## BeIn2SiN4 (I-42m)
GGA-PBEsol results
lowest optical phonon at the zone centre (negative if imaginary): 152.7 cm⁻¹
mean electronic relative permittivity: 6.336
long-wavelength refractive index (mean over directions): 2.517